Computed values

* Sr2Pd4Sn3As (#115), V_Sn[0] defect (5-fold site), 30-atom cell, from the pure elements: r²SCAN (remark: doubtful) defect formation energy 2.04 eV
* Y3IrAl3SnGe (#143), V_Al[0] defect, 27-atom cell, from the pure elements: HSE (remark: doubtful: it includes the strain energy of another functional's geometry) defect formation energy 2.19 eV
* In2AsPS6 (Imm2): r²SCAN mean electron mass 0.53 m_e
* Ca3Pd2 (R-3), La substituting for Ca (14-fold site), 1 in 18: vdW-DF-C09 density of states within about 0.4 eV of the Fermi level 0.441 states/eV per atom
* Mg6Pt2Ag (#164): r²SCAN energy of formation -0.50 eV/atom
* MgMnSi (P4/nmm), neutral Si vacancy, 24-atom cell: PBEsol+DMFT largest lasting moment of a d shell in the paramagnet 2.512 μB, largest instantaneous moment of a d shell 2.918 μB
* MnCo3Al4 (#123), (110) surface, 4.0 Å film: HSEsol (remark: doubtful) work function 4.47 eV
* V3Ta2NbC6 (#99), v_V[0] defect (site 3 of 3), 48-atom cell, from the pure elements: r²SCAN defect formation energy 4.35 eV
* NaCd4P3 (#166), (11-20) surface, 8.6 Å film: TM ionization energy 4.62 eV
* NaRhF6 (Fm-3m): HSE net moment 0.25 μB/atom
* δ-AuSn (P63/mmc), Ti substituting for Sn, 1 in 16: GGA-PBEsol density of states within about 0.4 eV of the Fermi level 0.447 states/eV per atom, spin polarisation near the Fermi level 10.10 %, net spin moment of the cell 0.988 μB, largest spin moment on one atom 0.657 μB
* Rb2MnCu2Te4 (#12): PET-OMat-S (machine-learned potential) (remark: without LO-TO splitting) top optical phonon 211 cm-1
* Zr2Ti3Ni2 (#12): HSE density of states within about 0.2 eV of the Fermi level 0.599 states/eV per atom
* Ti8GaC4 (#87), O_i[0] defect, 26-atom cell, from the pure elements: SevenNet-0 (machine-learned potential) defect formation energy -3.80 eV
* CaNi3O4 (#223), V_Ca[0] defect, 32-atom cell: GGA-PBEsol density of states within about 0.4 eV of the Fermi level 0.681 states/eV per atom, spin polarisation near the Fermi level -7.20 %, net spin moment of the cell 1.003 μB, largest spin moment on one atom 0.081 μB
* SrMg2AuGa (I4mm), neutral Au-on-Ga antisite, 25-atom cell: r²SCAN density of states within about 0.4 eV of the Fermi level 0.508 states/eV per atom